Relaxed structures from a DFT study of these cases:
- the reaction Hf(tfac)2* + F* + Htfac(g) → Hf(tfac)3* + HF(g) (tfac = trifluoroacetylacetonate) at a top Hf atom (originally bonded to 6 F; already out on the surface, 6.3 Å from its lattice site) on fluorinated monoclinic HfO2(-111), with 18.3 F per nm²
- the reaction Hf(tfac)3* + F* → Hf vacancy + HfF(tfac)3(g) (tfac = trifluoroacetylacetonate) at a top Hf atom (originally bonded to 6 F; already out on the surface, 6.3 Å from its lattice site) on fluorinated monoclinic HfO2(-111), with 18.3 F per nm²
- the reaction Hf* + 4 F* → Hf vacancy + HfF4(g) at a top Hf atom (originally bonded to 6 F; already out on the surface, 6.3 Å from its lattice site) on fluorinated monoclinic HfO2(-111), with 18.3 F per nm²
- the reaction Hf* + 4 F* + 3 Htfac(g) → Hf vacancy + HfF(tfac)3(g) + 3 HF(g) (tfac = trifluoroacetylacetonate) at a top Hf atom (originally bonded to 6 F; already out on the surface, 6.3 Å from its lattice site) on fluorinated monoclinic HfO2(-111), with 18.3 F per nm²
- a top Hf atom (originally bonded to 6 F; already out on the surface, 6.3 Å from its lattice site) carrying 2 tfac (the surface has 2 F fewer; tfac = trifluoroacetylacetonate) on fluorinated monoclinic HfO2(-111), with 18.3 F per nm²
- a top Hf atom (originally bonded to 6 F; already out on the surface, 6.3 Å from its lattice site) carrying 3 tfac (the surface has 3 F fewer; tfac = trifluoroacetylacetonate) on fluorinated monoclinic HfO2(-111), with 18.3 F per nm²

They can include metastable forms and reference structures, such as a clean host or a free molecule. Learned potentials proposed many of the starting structures, and made any amorphous part.

A slab (C15F54H12Hf36O54), relaxed in r2SCAN+rVV10 with the first 48 atoms held:
171
Lattice="11.8704 0 0 -4.9449 11.0328 0 0 0 30" pbc="T T F"
F 9.338 1.95 6.002
F 3.736 5.632 6
F -1.868 9.308 6
F 6.496 1.331 6.55
F 0.893 5.012 6.549
F 7.156 8.689 6.55
F 2.478 2.904 6.79
F 8.741 6.584 6.793
F 3.136 10.257 6.793
F -0.059 2.375 6.91
F 6.208 6.051 6.912
F 0.603 9.726 6.913
F 7.902 3.656 7.112
F 2.297 7.333 7.113
F -3.308 11.009 7.113
F 10.588 0.273 7.436
F 4.982 3.952 7.436
F -0.624 7.63 7.437
O 4.238 0.622 7.831
Hf 9.644 2.478 7.787
O -1.368 4.301 7.831
Hf 4.039 6.155 7.787
O 4.898 7.978 7.832
Hf -1.566 9.832 7.787
Hf 6.326 0.195 8.047
Hf 0.721 3.875 8.045
Hf 6.986 7.552 8.046
Hf 3.796 2.488 8.232
Hf -1.809 6.166 8.234
Hf 4.457 9.844 8.233
F 8.348 0.873 8.5
F 2.743 4.551 8.499
F -2.862 8.229 8.502
Hf 0.484 0.349 8.714
Hf 6.749 4.027 8.713
Hf 1.143 7.705 8.713
F 1.806 2.053 8.871
O 5.873 2.157 8.941
F 8.072 5.729 8.873
O 0.267 5.835 8.941
F 2.467 9.407 8.875
O 6.533 9.512 8.942
O -0.677 2.062 9.205
O 5.588 5.74 9.205
O -0.017 9.419 9.206
O 8.494 3.226 9.455
O 2.889 6.904 9.455
O -2.716 10.583 9.456
O 3.789 2.928 10.182
O -1.794 6.529 10.178
O 4.482 10.284 10.152
O 6.549 0.21 10.456
O 0.98 3.849 10.503
O 7.295 7.564 10.474
O 0.221 0.237 10.79
O 6.472 3.949 10.812
O 0.865 7.61 10.816
Hf 5.441 1.999 11.113
Hf -0.064 5.622 11.098
O 4.877 7.776 11.149
Hf 6.161 9.317 11.086
O 4.165 0.428 11.298
Hf -0.332 2.234 11.31
Hf 5.979 6.002 11.285
Hf 0.356 9.678 11.321
O 9.567 1.688 11.48
Hf 8.516 3.495 11.504
O -1.35 4.04 11.473
Hf 2.935 7.16 11.503
Hf -2.704 10.843 11.525
Hf 8.308 0.116 11.633
O 4.057 5.37 11.564
O -1.593 9.057 11.567
Hf -2.844 7.466 11.695
Hf 2.756 3.804 11.779
O 8.049 5.529 11.992
O 2.405 9.242 11.951
O 1.708 1.902 12.055
O 7.193 1.934 12.278
O 1.687 5.595 12.309
O -3.992 9.274 12.365
O -1.132 6.539 12.597
O 5.092 10.215 12.602
O 4.418 2.832 12.703
O 6.077 6.404 13.319
O -0.462 1.422 13.365
O 0.51 10.114 13.363
O 3.481 7.605 13.479
O 8.626 3.636 13.648
O -2.473 10.964 13.686
O 8.072 0.082 13.77
O -3.158 7.273 13.809
O 2.297 3.605 13.939
F 0.907 7.485 13.904
Hf 7.738 5.462 14.106
Hf 2.283 9.179 14.079
Hf 1.378 1.706 14.166
F 6.273 3.836 14.226
F -0.004 4.944 14.247
Hf 7.702 2.039 14.43
Hf 5.305 11.007 14.421
F 6.281 8.813 14.515
Hf -1.112 6.794 14.551
Hf -3.413 9.198 14.623
F 5.681 1.419 14.698
Hf 4.307 3.371 14.738
O 3.964 5.331 14.772
Hf 1.878 5.598 14.822
O -1.359 8.743 14.803
Hf 4.887 7.137 14.947
Hf -0.637 10.662 15.099
F -4.65 10.91 15.214
F 3.267 1.635 15.274
F 4.076 9.406 15.259
F -2.454 5.514 15.409
O 9.358 1.422 15.469
F 0.619 2.433 15.746
F 6.594 5.962 15.683
F 2.675 7.337 15.702
F 1.14 9.588 15.691
F 0.278 6.519 16.021
F -2.478 10.409 16.102
F 7.51 2.866 16.216
F 8.117 8.153 16.181
F 2.022 4.609 16.427
F 4.836 3.299 16.559
F 4.997 7.517 16.816
F 4.73 0.19 16.868
O 7.695 0.275 17.518
O 10.219 0.064 17.719
Hf 8.99 1.951 17.661
F -1.758 7.168 17.692
H 6.467 8.808 17.654
O 9.105 4.073 17.822
O -0.804 2.382 17.923
H 2.67 8.832 17.883
H -4.084 9.958 17.874
H 1.744 2.299 18.027
H 0.918 9.009 18.092
C -1.908 4.873 18.308
F 8.163 6.423 18.31
C -0.086 3.307 18.409
C 6.908 9.513 18.352
C -2.408 6.309 18.525
C 1.894 9.304 18.484
C 2.03 10.791 18.451
O 7.161 2.617 18.649
C -0.603 4.594 18.644
C 5.956 10.604 18.666
C 1.314 2.958 18.779
H 1.943 3.833 18.913
H 0.029 5.369 19.051
H 7.24 8.986 19.244
C 6.352 1.924 19.315
C 6.306 0.539 19.392
H 1.951 8.951 19.515
O 9.214 1.707 19.713
H 1.28 2.403 19.723
F 5.223 3.977 19.716
F -2.143 6.727 19.774
C 10.833 0.011 20.016
H 5.619 0.064 20.077
F 4.118 2.158 20.111
C 5.339 2.726 20.143
C 10.011 1.018 20.434
H 6.498 10.535 20.745
F 5.729 2.755 21.433
C 9.978 1.443 21.9
F 10.419 2.708 22.012
F 8.728 1.4 22.374
F 10.746 0.671 22.68

A slab (C15F54H12Hf36O54), relaxed in r2SCAN+rVV10 with the first 48 atoms held:
171
Lattice="11.8704 0 0 -4.9449 11.0328 0 0 0 30" pbc="T T F"
F 9.338 1.95 6.002
F 3.736 5.632 6
F -1.868 9.308 6
F 6.496 1.331 6.55
F 0.893 5.012 6.549
F 7.156 8.689 6.55
F 2.478 2.904 6.79
F 8.741 6.584 6.793
F 3.136 10.257 6.793
F -0.059 2.375 6.91
F 6.208 6.051 6.912
F 0.603 9.726 6.913
F 7.902 3.656 7.112
F 2.297 7.333 7.113
F -3.308 11.009 7.113
F 10.588 0.273 7.436
F 4.982 3.952 7.436
F -0.624 7.63 7.437
O 4.238 0.622 7.831
Hf 9.644 2.478 7.787
O -1.368 4.301 7.831
Hf 4.039 6.155 7.787
O 4.898 7.978 7.832
Hf -1.566 9.832 7.787
Hf 6.326 0.195 8.047
Hf 0.721 3.875 8.045
Hf 6.986 7.552 8.046
Hf 3.796 2.488 8.232
Hf -1.809 6.166 8.234
Hf 4.457 9.844 8.233
F 8.348 0.873 8.5
F 2.743 4.551 8.499
F -2.862 8.229 8.502
Hf 0.484 0.349 8.714
Hf 6.749 4.027 8.713
Hf 1.143 7.705 8.713
F 1.806 2.053 8.871
O 5.873 2.157 8.941
F 8.072 5.729 8.873
O 0.267 5.835 8.941
F 2.467 9.407 8.875
O 6.533 9.512 8.942
O -0.677 2.062 9.205
O 5.588 5.74 9.205
O -0.017 9.419 9.206
O 8.494 3.226 9.455
O 2.889 6.904 9.455
O -2.716 10.583 9.456
O 3.797 2.936 10.17
O -1.805 6.541 10.182
O 4.473 10.269 10.152
O 6.546 0.203 10.46
O 0.975 3.848 10.465
O 7.295 7.565 10.494
O 0.23 0.23 10.785
O 6.465 3.947 10.816
O 0.863 7.619 10.809
Hf 5.462 1.996 11.1
Hf -0.078 5.624 11.083
Hf 6.162 9.313 11.079
O 4.879 7.768 11.185
O 4.173 0.428 11.314
Hf -0.332 2.229 11.298
Hf 5.989 5.996 11.329
Hf 0.346 9.664 11.312
O 9.573 1.681 11.483
Hf 8.515 3.508 11.513
O -1.337 4.038 11.451
Hf 2.933 7.16 11.509
Hf -2.7 10.841 11.522
Hf 8.302 0.123 11.649
O 4.057 5.37 11.598
O -1.602 9.054 11.571
Hf 2.718 3.82 11.726
Hf -2.863 7.445 11.732
O 1.731 1.917 12.049
O 8.041 5.54 12.019
O 2.388 9.23 11.985
O 7.2 1.933 12.287
O 1.668 5.601 12.268
O -3.986 9.285 12.399
O -1.129 6.538 12.6
O 5.077 10.202 12.569
O 4.347 2.837 12.654
O -0.381 1.375 13.302
O 6.094 6.394 13.372
O 0.46 10.045 13.386
O 3.454 7.576 13.528
O 8.694 3.656 13.563
O -2.416 10.984 13.718
O 8.023 0.046 13.766
O 2.3 3.641 13.946
O -3.157 7.253 13.878
F 6.2 3.869 13.957
F 0.914 7.464 13.963
Hf 2.278 9.19 14.103
Hf 1.382 1.725 14.176
Hf 7.753 5.363 14.223
F 0.032 4.968 14.287
F 5.486 1.395 14.447
Hf 5.324 11.025 14.354
Hf 7.779 2.084 14.492
Hf -1.103 6.799 14.548
F 6.311 8.785 14.534
Hf 4.311 3.353 14.592
Hf -3.402 9.183 14.656
O -1.343 8.759 14.821
O 3.985 5.303 14.898
Hf 1.894 5.608 14.909
Hf 4.912 7.148 14.958
Hf -0.633 10.702 15.032
O 9.501 1.532 15.175
F -4.63 10.904 15.217
F 3.248 1.713 15.344
F 4.093 9.427 15.274
F -2.401 5.562 15.492
F 6.582 6.02 15.75
F 0.589 2.429 15.752
F 7.704 3.727 15.781
F 2.649 7.363 15.774
F 1.106 9.718 15.76
F 0.234 6.545 16.09
F -2.387 10.429 16.106
F 7.048 1.275 16.249
F 8.124 8.268 16.307
F 5.214 3.071 16.401
F 1.994 4.64 16.531
F 5.005 7.576 16.835
O 4.656 0.471 17.167
F 10.85 1.65 17.981
Hf 6.224 2.001 18.018
H 7.202 6.872 18.005
F 2.1 0.884 18.073
F -0.501 3.757 18.066
O 8.318 2.208 18.244
H 1.825 7.875 18.179
C -0.724 10.785 18.196
O 2.09 10.947 18.343
C 9.096 3.18 18.47
O 6.443 4.041 18.472
C 10.581 2.803 18.576
H 3.302 8.775 18.613
F -2.868 9.815 18.628
C 8.737 4.494 18.679
C 7.387 4.876 18.678
C 1.495 9.907 18.667
C -2.174 10.958 18.693
O 4.291 2.542 18.751
H 2.27 4.038 18.826
H 9.502 5.239 18.84
C 2.247 8.638 18.839
C 7.009 6.294 18.914
C 0.063 9.941 18.9
H 5.948 6.376 19.136
H 7.613 6.729 19.712
H -0.373 9.3 19.655
C 3.863 3.049 19.829
C 2.491 3.625 19.81
F -0.958 2.673 19.887
H 2.118 8.279 19.865
F 2.816 0.261 20.012
H 1.774 2.817 19.987
O 6.393 1.729 20.104
H 2.357 4.368 20.595
C 4.615 3.007 21.025
C 5.79 2.295 21.075
H 4.209 3.431 21.929
F 7.753 2.573 22.346
C 6.508 2.079 22.407
F 6.599 0.768 22.676
F 5.882 2.669 23.434

A slab (C15F54H12Hf36O54), relaxed in r2SCAN+rVV10 with the first 48 atoms held:
171
Lattice="11.8704 0 0 -4.9449 11.0328 0 0 0 30" pbc="T T F"
F 9.338 1.95 6.002
F 3.736 5.632 6
F -1.868 9.308 6
F 6.496 1.331 6.55
F 0.893 5.012 6.549
F 7.156 8.689 6.55
F 2.478 2.904 6.79
F 8.741 6.584 6.793
F 3.136 10.257 6.793
F -0.059 2.375 6.91
F 6.208 6.051 6.912
F 0.603 9.726 6.913
F 7.902 3.656 7.112
F 2.297 7.333 7.113
F -3.308 11.009 7.113
F 10.588 0.273 7.436
F 4.982 3.952 7.436
F -0.624 7.63 7.437
O 4.238 0.622 7.831
Hf 9.644 2.478 7.787
O -1.368 4.301 7.831
Hf 4.039 6.155 7.787
O 4.898 7.978 7.832
Hf -1.566 9.832 7.787
Hf 6.326 0.195 8.047
Hf 0.721 3.875 8.045
Hf 6.986 7.552 8.046
Hf 3.796 2.488 8.232
Hf -1.809 6.166 8.234
Hf 4.457 9.844 8.233
F 8.348 0.873 8.5
F 2.743 4.551 8.499
F -2.862 8.229 8.502
Hf 0.484 0.349 8.714
Hf 6.749 4.027 8.713
Hf 1.143 7.705 8.713
F 1.806 2.053 8.871
O 5.873 2.157 8.941
F 8.072 5.729 8.873
O 0.267 5.835 8.941
F 2.467 9.407 8.875
O 6.533 9.512 8.942
O -0.677 2.062 9.205
O 5.588 5.74 9.205
O -0.017 9.419 9.206
O 8.494 3.226 9.455
O 2.889 6.904 9.455
O -2.716 10.583 9.456
O 3.788 2.927 10.183
O -1.793 6.529 10.171
O 4.483 10.284 10.163
O 6.557 0.21 10.463
O 0.979 3.844 10.501
O 7.291 7.571 10.473
O 0.222 0.237 10.79
O 6.469 3.945 10.813
O 0.868 7.613 10.815
Hf 5.44 1.999 11.115
Hf -0.063 5.618 11.092
Hf 6.157 9.323 11.1
O 4.875 7.777 11.155
O 4.165 0.429 11.294
Hf -0.336 2.231 11.311
Hf 5.977 6.004 11.282
Hf 0.362 9.68 11.318
O 9.563 1.684 11.481
Hf 8.515 3.495 11.5
O -1.352 4.038 11.469
Hf 2.933 7.157 11.503
Hf -2.704 10.845 11.527
O 4.056 5.367 11.562
O -1.589 9.062 11.561
Hf 8.315 0.11 11.652
Hf -2.843 7.472 11.679
Hf 2.753 3.806 11.78
O 8.044 5.533 11.977
O 2.415 9.237 11.957
O 1.704 1.904 12.064
O 7.191 1.929 12.283
O 1.683 5.594 12.301
O -3.988 9.281 12.371
O -1.132 6.538 12.579
O 5.108 10.201 12.646
O 4.413 2.832 12.708
O 6.065 6.398 13.317
O -0.467 1.415 13.358
O 0.536 10.139 13.35
O 3.469 7.584 13.484
O 8.611 3.644 13.632
O -2.462 10.968 13.686
O 8.079 0.085 13.801
O -3.158 7.277 13.773
O 2.289 3.617 13.944
F 0.9 7.484 13.902
Hf 7.736 5.471 14.09
Hf 2.286 9.173 14.082
Hf 1.368 1.719 14.167
F 6.262 3.852 14.233
F -0.008 4.968 14.249
Hf 7.684 2.057 14.42
Hf 10.253 0.001 14.469
Hf -1.127 6.811 14.528
F 6.363 8.749 14.626
Hf -3.38 9.196 14.621
F 5.666 1.434 14.696
Hf 4.295 3.375 14.744
O -1.322 8.772 14.717
O 3.948 5.334 14.799
Hf 1.863 5.609 14.837
Hf 4.879 7.132 14.95
Hf -0.629 10.682 15.072
F 4.111 9.37 15.24
F -4.613 10.914 15.19
F 3.243 1.647 15.284
O 9.366 1.493 15.434
F -2.449 5.501 15.37
F 0.505 2.482 15.678
F 6.621 6.003 15.684
F 2.632 7.362 15.701
F 1.141 9.601 15.684
F 0.213 6.55 16.042
F -2.456 10.384 16.101
F 7.523 2.902 16.207
F -3.421 8.008 16.158
F 1.976 4.617 16.438
F 4.85 3.299 16.554
F 4.727 0.196 16.85
F 4.929 7.437 16.836
H 6.59 8.918 17.014
O 10.228 0.01 17.405
O 7.677 0.343 17.497
Hf 9.049 1.967 17.605
O 9.309 4.048 17.746
H 8.832 6.493 17.828
H -4.037 9.876 17.842
H 2.523 8.916 17.895
F 2.001 1.982 17.961
O -0.72 2.236 17.984
C 6.864 9.378 17.951
H 0.786 9.178 18.144
C -1.715 4.87 18.229
H -1.395 6.991 18.349
C 5.872 10.405 18.333
C -0.006 3.191 18.408
C 1.979 10.915 18.431
C -2.195 6.26 18.472
C 1.785 9.435 18.503
C -0.407 4.5 18.567
O 7.316 2.727 18.667
H 6.967 8.598 18.702
C 1.392 2.754 18.866
H 0.285 5.237 18.944
F 2.187 3.784 19.152
C 6.45 2.083 19.319
C 6.283 0.709 19.355
F 5.176 4.066 19.534
H -2.537 6.316 19.511
H 1.856 9.107 19.541
O 9.261 1.503 19.619
C 5.706 10.629 19.722
H 5.566 0.277 20.036
F 1.251 2.016 19.99
C 5.558 2.974 20.191
C 9.925 0.624 20.256
H 6.234 9.973 20.395
F 4.46 2.334 20.62
F 6.249 3.366 21.281
C 9.854 0.826 21.769
F 10.337 2.034 22.091
F 8.58 0.768 22.182
F 5.605 10.939 22.447

A slab (C15F54H12Hf36O54), relaxed in r2SCAN+rVV10 with the first 48 atoms held:
171
Lattice="11.8704 0 0 -4.9449 11.0328 0 0 0 30" pbc="T T F"
F 9.338 1.95 6.002
F 3.736 5.632 6
F -1.868 9.308 6
F 6.496 1.331 6.55
F 0.893 5.012 6.549
F 7.156 8.689 6.55
F 2.478 2.904 6.79
F 8.741 6.584 6.793
F 3.136 10.257 6.793
F -0.059 2.375 6.91
F 6.208 6.051 6.912
F 0.603 9.726 6.913
F 7.902 3.656 7.112
F 2.297 7.333 7.113
F -3.308 11.009 7.113
F 10.588 0.273 7.436
F 4.982 3.952 7.436
F -0.624 7.63 7.437
O 4.238 0.622 7.831
Hf 9.644 2.478 7.787
O -1.368 4.301 7.831
Hf 4.039 6.155 7.787
O 4.898 7.978 7.832
Hf -1.566 9.832 7.787
Hf 6.326 0.195 8.047
Hf 0.721 3.875 8.045
Hf 6.986 7.552 8.046
Hf 3.796 2.488 8.232
Hf -1.809 6.166 8.234
Hf 4.457 9.844 8.233
F 8.348 0.873 8.5
F 2.743 4.551 8.499
F -2.862 8.229 8.502
Hf 0.484 0.349 8.714
Hf 6.749 4.027 8.713
Hf 1.143 7.705 8.713
F 1.806 2.053 8.871
O 5.873 2.157 8.941
F 8.072 5.729 8.873
O 0.267 5.835 8.941
F 2.467 9.407 8.875
O 6.533 9.512 8.942
O -0.677 2.062 9.205
O 5.588 5.74 9.205
O -0.017 9.419 9.206
O 8.494 3.226 9.455
O 2.889 6.904 9.455
O -2.716 10.583 9.456
O 3.789 2.928 10.182
O -1.794 6.529 10.178
O 4.482 10.284 10.153
O 6.549 0.21 10.456
O 0.98 3.85 10.504
O 7.295 7.564 10.474
O 0.221 0.237 10.789
O 6.472 3.949 10.812
O 0.866 7.61 10.816
Hf 5.441 1.999 11.113
Hf -0.064 5.622 11.098
O 4.876 7.776 11.149
Hf 6.16 9.318 11.087
O 4.165 0.428 11.298
Hf -0.333 2.234 11.31
Hf 5.979 6.002 11.285
Hf 0.356 9.678 11.321
O 9.567 1.688 11.48
Hf 8.516 3.495 11.505
O -1.35 4.04 11.473
Hf 2.935 7.161 11.503
Hf -2.704 10.843 11.524
Hf 8.309 0.117 11.634
O 4.057 5.37 11.563
O -1.592 9.057 11.567
Hf -2.844 7.466 11.695
Hf 2.755 3.804 11.779
O 8.049 5.529 11.991
O 2.404 9.243 11.952
O 1.708 1.9 12.053
O 7.193 1.934 12.278
O 1.687 5.596 12.312
O -3.992 9.275 12.366
O -1.132 6.539 12.597
O 5.092 10.215 12.604
O 4.418 2.831 12.702
O 6.077 6.405 13.319
O -0.463 1.423 13.365
O 0.51 10.116 13.363
O 3.481 7.606 13.478
O 8.625 3.637 13.648
O -2.471 10.966 13.686
O 8.073 0.084 13.772
O -3.159 7.273 13.806
O 2.295 3.603 13.935
F 0.906 7.488 13.902
Hf 7.737 5.463 14.106
Hf 2.283 9.179 14.08
Hf 1.377 1.705 14.165
F 6.273 3.836 14.224
F -0.006 4.944 14.245
Hf 7.701 2.041 14.432
Hf 5.304 11.009 14.424
F 6.281 8.813 14.519
Hf -1.112 6.795 14.551
Hf -3.412 9.198 14.621
F 5.682 1.418 14.698
Hf 4.306 3.372 14.734
O 3.962 5.332 14.766
Hf 1.877 5.599 14.814
O -1.358 8.744 14.8
Hf 4.886 7.137 14.945
Hf -0.637 10.662 15.098
F -4.648 10.91 15.211
F 3.267 1.636 15.276
F 4.076 9.406 15.261
F -2.455 5.514 15.408
O 9.356 1.424 15.472
F 0.617 2.43 15.746
F 6.594 5.961 15.682
F 2.673 7.338 15.699
F 1.14 9.59 15.692
F 0.279 6.518 16.017
F -2.479 10.407 16.101
F 7.508 2.864 16.221
F 8.124 8.146 16.176
F 2.024 4.607 16.419
F 4.846 3.301 16.549
F 4.992 7.509 16.816
F 4.729 0.189 16.869
O 7.691 0.279 17.534
H 6.46 8.817 17.612
O 10.217 0.067 17.707
Hf 8.993 1.957 17.667
F -1.749 7.171 17.684
O 9.116 4.077 17.815
O -0.798 2.384 17.932
H 2.608 8.835 17.86
H -4.082 9.951 17.862
H 1.767 2.352 17.996
H 0.865 9.042 18.127
C -1.9 4.877 18.306
F 8.171 6.426 18.297
C 6.901 9.507 18.324
C -0.079 3.311 18.416
C -2.402 6.314 18.517
C 1.86 9.316 18.486
C 2.018 10.801 18.459
C -0.597 4.597 18.649
C 5.956 10.599 18.648
O 7.18 2.623 18.669
C 1.323 2.965 18.78
H 1.938 3.843 18.957
H 0.032 5.373 19.06
H 7.221 8.96 19.209
C 6.307 0.552 19.413
C 6.38 1.934 19.356
F 4.831 3.719 19.481
H 1.943 8.958 19.514
O 9.231 1.703 19.717
H 1.295 2.361 19.693
F -2.141 6.736 19.765
C 10.845 -0.001 20.001
H 5.626 0.078 20.103
C 5.434 2.781 20.215
C 10.032 1.01 20.429
H 6.515 10.518 20.722
F 4.477 2.043 20.805
F 6.128 3.397 21.186
C 10.024 1.437 21.895
F 10.495 2.692 21.998
F 8.78 1.423 22.384
F 10.784 0.649 22.666

A slab (C15F54H12Hf36O54), relaxed in r2SCAN+rVV10 with the first 48 atoms held:
171
Lattice="11.8704 0 0 -4.9449 11.0328 0 0 0 30" pbc="T T F"
F 9.338 1.95 6.002
F 3.736 5.632 6
F -1.868 9.308 6
F 6.496 1.331 6.55
F 0.893 5.012 6.549
F 7.156 8.689 6.55
F 2.478 2.904 6.79
F 8.741 6.584 6.793
F 3.136 10.257 6.793
F -0.059 2.375 6.91
F 6.208 6.051 6.912
F 0.603 9.726 6.913
F 7.902 3.656 7.112
F 2.297 7.333 7.113
F -3.308 11.009 7.113
F 10.588 0.273 7.436
F 4.982 3.952 7.436
F -0.624 7.63 7.437
O 4.238 0.622 7.831
Hf 9.644 2.478 7.787
O -1.368 4.301 7.831
Hf 4.039 6.155 7.787
O 4.898 7.978 7.832
Hf -1.566 9.832 7.787
Hf 6.326 0.195 8.047
Hf 0.721 3.875 8.045
Hf 6.986 7.552 8.046
Hf 3.796 2.488 8.232
Hf -1.809 6.166 8.234
Hf 4.457 9.844 8.233
F 8.348 0.873 8.5
F 2.743 4.551 8.499
F -2.862 8.229 8.502
Hf 0.484 0.349 8.714
Hf 6.749 4.027 8.713
Hf 1.143 7.705 8.713
F 1.806 2.053 8.871
O 5.873 2.157 8.941
F 8.072 5.729 8.873
O 0.267 5.835 8.941
F 2.467 9.407 8.875
O 6.533 9.512 8.942
O -0.677 2.062 9.205
O 5.588 5.74 9.205
O -0.017 9.419 9.206
O 8.494 3.226 9.455
O 2.889 6.904 9.455
O -2.716 10.583 9.456
O 3.789 2.92 10.19
O -1.796 6.564 10.167
O 4.482 10.299 10.164
O 6.59 0.207 10.481
O 1.003 3.846 10.5
O 7.27 7.56 10.482
O 0.216 0.261 10.81
O 6.481 3.945 10.812
O 0.871 7.618 10.812
Hf 5.461 2 11.111
Hf -0.068 5.639 11.092
Hf 6.143 9.328 11.103
O 4.865 7.768 11.196
O 4.193 0.425 11.27
Hf -0.265 2.303 11.253
O -1.375 4.084 11.315
Hf 5.963 5.997 11.284
Hf 0.365 9.683 11.297
Hf 8.546 3.493 11.505
Hf 2.917 7.133 11.499
O -1.583 9.047 11.539
Hf -2.681 10.85 11.512
O 9.654 1.692 11.59
O 4.046 5.359 11.565
Hf 8.367 0.115 11.707
Hf -2.849 7.472 11.7
Hf 2.769 3.784 11.834
O 8.001 5.542 12.006
O 2.412 9.232 11.97
O 1.752 1.838 12.074
O 7.227 1.908 12.283
O 1.668 5.583 12.277
O -3.976 9.263 12.332
O -1.146 6.546 12.602
O 5.08 10.152 12.649
O 4.464 2.855 12.706
F -0.235 2.524 13.332
O 5.972 6.337 13.392
O 0.446 10.004 13.367
O 3.401 7.518 13.528
O 8.694 3.67 13.602
O -2.3 10.904 13.627
O -3.207 7.315 13.824
O 8.033 0.031 13.903
O 2.348 3.64 13.998
F 0.88 7.427 14.024
Hf 7.689 5.376 14.08
Hf 2.184 9.159 14.052
Hf 1.436 1.64 14.249
O 0.194 0.019 14.253
F -0.039 4.975 14.302
Hf 7.648 2.108 14.427
O 6.425 3.797 14.548
Hf -3.518 9.321 14.501
F 5.629 1.317 14.629
Hf -1.168 6.833 14.555
F 6.233 8.717 14.627
Hf 5.193 10.766 14.643
F 9.718 1.681 14.788
Hf 4.468 3.351 14.78
Hf 4.783 7.086 14.926
O 3.974 5.285 15
Hf 1.825 5.48 14.974
O -1.465 8.762 14.964
Hf -0.689 10.639 15.099
F 3.304 1.627 15.223
F 3.945 9.17 15.309
F 9.376 5.516 15.386
F 1.16 9.641 15.727
F 6.715 6.154 15.815
F 0.656 2.228 15.886
F 2.671 7.177 15.859
F -2.819 10.598 15.977
F 0.119 6.516 16.117
F 8.021 8.183 16.248
F 7.639 1.84 16.321
F 5.549 10.727 16.539
F 1.831 4.564 16.607
F 4.697 3.174 16.67
F 4.505 0.064 16.925
H 10.313 3.339 16.87
O 5.149 7.532 17.073
H 2.654 8.938 17.479
O 8.42 5.251 17.774
Hf 7.276 6.994 17.835
H 9.009 2.783 17.918
C 9.9 3.408 17.885
C 4.239 7.633 18.047
H 4.141 9.741 17.969
C 9.561 4.826 18.16
F -0.023 8.703 18.23
C 3.484 8.899 18.188
O 5.921 5.306 18.276
O -2.634 7.654 18.415
O 6.921 8.972 18.441
H 11.59 0.428 18.526
H -1.196 3.048 18.56
H 1.441 0.272 18.793
C 4.807 5.401 18.826
C -1.368 5.677 18.759
C -1.588 7.036 18.791
C 4.026 6.571 18.895
F 3.089 3.784 19.117
H -0.412 5.281 19.064
H 3.062 8.977 19.189
C 0.46 0.091 19.252
C -0.471 7.974 19.254
C 7.267 9.658 19.449
F 5.126 3.137 19.486
C 4.291 4.154 19.569
H 3.206 6.62 19.598
F 0.576 7.308 19.775
O 7.17 6.824 19.924
H 0.406 0.646 20.185
F -0.927 8.812 20.197
C 7.531 9.045 20.695
C 7.416 7.684 20.841
F 4.147 4.481 20.876
H -4.1 9.654 21.552
F 8.635 6.194 22.187
C 7.588 7.033 22.212
F 6.498 6.323 22.528
F 7.799 7.928 23.184
